- NaCmNb4O12 (I4/mmm, no. 139): DFT-r2SCAN E_f -2.94 eV per atom
- Ni2Zr4N (Fd-3m, no. 227): DFT-r2SCAN (remark: metallic, and in good metals electrons carry most of the heat) bulk modulus divided by modulus of rigidity 2.09, longitudinal sound velocity 5.90 km s⁻¹, vt 3.19 km s⁻¹, Debye-averaged speed of sound 3.56 km s⁻¹, Debye characteristic temperature 419 K, minimal lattice thermal conductivity (k_min) 1.1 W/m·K
- Al2TeS2 (I41md): r2SCAN+rVV10 shifted to the HSE06 gap direct absorption onset at α = 1 μm⁻¹ 3.66 eV, calculated absorption onset energy minus bandgap 0.14 eV, direct absorption onset at α = 10 μm⁻¹ 3.79 eV, absorption coefficient at 589 nm from direct transitions 0.00 per μm, ideal solar cell efficiency η (thickness L = 0.5 μm, direct absorption) 0.7 %
- FeRbBr3 (P-1, no. 2): r2SCAN+U+rVV10 net magnetic moment μ 0.00 μ_B/atom
- GaTaP2O12S (Cc, no. 9): DFT-r2SCAN CBM effective mass 4.50 m_0
- V6CN3 (R3, no. 146): DFT-r2SCAN compression modulus 294 GPa
- Sr3SnN (P-1): r2SCAN+rVV10 mean Bader basin volume V_Bader of Sr 22.4 Å3, mean Bader basin volume V_Bader of Sn 57.4 Å3, mean Bader basin volume V_Bader of N 24.0 Å3
- Be2MgPuH8 (P-3, no. 147): DFT-r2SCAN E_f -0.25 eV per atom